Calculated properties

aluminum nitride, silver replacing aluminum (Ag_Al), M_tot = 2 μ_B at q = 0, M_tot = 1 μ_B at q = -1 by r²SCAN (remark: from an extrapolated curve; such barriers missed their lab check, and real ones can be far lower) -> classical hole capture barrier at charge -1 from the configuration coordinate diagram 0.46 eV
monoclinic hafnium oxide, indium-nitrogen pair (In_Hf–N_O), charge +1, spin 1/2, on the O site with 3 Hf at a mean 2.08 Å, about C1 symmetry, nucleus: N with 1 O at 1.39 Å and 2 Hf at 2.14 to 2.25 Å, part of the defect and with the most spin by HSE06 -> principal component of A(¹⁴N) with the smallest absolute value -6.12 MHz, nitrogen-14 hyperfine interaction tensor eigenvalue with the middle absolute value -8.47 MHz, A(¹⁴N) principal value (largest in magnitude) 114 MHz, core-polarization correction to the ¹⁴N Fermi-contact hyperfine coupling -40.4 MHz
SiO2 on Si(001), Si atom (bonded to 1 S at 2.18 Å and 3 Si at 2.33 to 2.41 Å; bonded to the added S; 0.8 Å into the Si from the interface) at a Si dangling bond (backed by three Si, a model of the Pb1 centre) with added S (charge +1; at the interface) in a stack by r2SCAN ΔSCF on HSE06 geometries (remark: atoms' shifts narrowly missed their lab check; one small model of the interface; the frozen core made Si's shifts 12% too large in test molecules) -> EB(Si 2p, with defect) − EB(Si 2p, same atom without defect) 0.60 eV
monoclinic zirconia, aluminum-vacancy pair (Al_Zr–V_O), charge 0, spin 1/2, on the O site with 3 Zr at a mean 2.09 Å, about C1 symmetry, nucleus: O with 1 Al at 1.92 Å and 2 Zr at 2.04 to 2.07 Å, 3.7 Å from the atom with the most spin by HSE06 -> principal component of A(¹⁷O) with the smallest absolute value -9.97 MHz, ¹⁷O principal hyperfine coupling constant (middle by magnitude) -10.1 MHz, largest-magnitude principal value of the ¹⁷O hyperfine tensor -16.5 MHz, core-polarisation term of the isotropic ¹⁷O HFCC 1.47 MHz
β-gallium oxide (C2/m, no. 12), rhodium replacing gallium (Rh_Ga), octahedral Ga position, charge q = 0, defect density 1e20 cm⁻³, cell setting with b < c < a by r2SCAN + T-matrix and Boltzmann transport (remark: this method missed its lab check) -> κph (∥ a, 300 K) 13.9 W/m-K, κL along b at 300 K 22.4 W/m-K, lattice thermal conductivity perpendicular to the ab plane at 300 K 17.9 W/m-K
lutetium-doped ZrO₂ in the polar Pca2_1 phase, Lu on 6.25% of cation sites with compensating V_O on 1.56% of O sites, uniform switching through the tetragonal structure, (111) film, ε_biax = -2%, one quasirandom Zr₃₀Lu₂O₆₃ cell by r2SCAN+rVV10 -> volume per cation at the transition state 33.60 Å^3, theoretical bandgap (at the transition state) 4.06 eV
ordered Hf₀.₅Zr₀.₅O₂ (Pc, no. 7), strontium-titanium pair (Sr_Hf–Ti_Hf), polar orthorhombic phase, Hf and Zr in alternate (001) planes, charge -1, spin 1/2, about C1 symmetry, nucleus: Zr with 7 O at 2.02 to 2.30 Å, 3.97 Å from the atom with the most spin by HSE06 (remark: this charge is never the stable one) -> f-electron spin density integrated over the atomic PAW sphere 0.001 electrons
silicon, bismuth-platinum pair (Bi_Si–Pt_Si), charge 0, spin 1/2, about Cs symmetry, nucleus: Si with 3 Si at 2.34 Å and 1 Bi at 2.63 Å, 4.43 Å from the atom with the most spin by r2SCAN on HSE06 geometries (remark: the ground state is unsure) -> spin-up minus spin-down electron count in the atom's Voronoi cell 0.066 electrons